| formula | space group | system | theory | remark | result |
|---|---|---|---|---|---|
| tetragonal MgSc2ZrO | P4/mmm | neutral Sc vacancy, 40-atom supercell, referenced to the pure elements | PBEsol | - | defect formation energy 2.0 eV |
| rhombohedral Y8PSe4S3 | R-3m | neutral P antisite on the Se site (site 1 of 2), 32-atom supercell, referenced to the pure elements | BEEF-vdW | doubtful: it includes the strain energy of another functional's geometry | defect formation energy 0.1 eV |
| tetragonal SrCa8Mg4 | I4/mmm | - | PBEsol | - | bulk modulus 21 GPa |
| ZrCoSi | P4/nmm | (100) surface, 16.7 Å film | r²SCAN | - | density of states within about 0.2 eV of the Fermi level 0.690 states/eV per atom |
| orthorhombic Rb2PdO2 (010) | Immm | 9.2 Å thick | PBEsol | - | electron affinity 2.5 eV |
| tetragonal BaIr2BAs (100) | I4mm | 11.9 Å thick | PET-OMAD-S (machine-learned potential) | - | surface energy 1.3 J/m² |
| orthorhombic ordered Hf0.5Ti0.5Si2 | F222 | neutral Si vacancy (14-fold site), 36-atom supercell, referenced to the pure elements | PBEsol | - | defect formation energy 2.6 eV |
| triclinic NiSe5SF2 | P1 | - | r2SCAN+rVV10 | - | mean electron mass 1.09 electron masses |
| monoclinic Ge2Si2C (010) | Cm | 5.4 Å thick | r²SCAN | - | work function 5.2 eV |
| tetragonal MnCu3Al4 | P4/mmm | neutral Cu vacancy (8-fold site), 32-atom supercell, referenced to the pure elements | PET-OMat-S (machine-learned potential) | - | defect formation energy 0.5 eV |
| tetragonal Be2Pr2GeO7 (100) | P-421m | 3.8 Å thick | PBEsol | not the ground state | mean distance to the nearest neighbour 1.696 Å; distance between the film's outermost nuclei 2.547 Å; shortest distance between two atoms 1.522 Å |
| orthorhombic Sc4InBiN2 | Amm2 | - | PET-OMAD-S (machine-learned potential) | - | volume 17 Å³ per atom |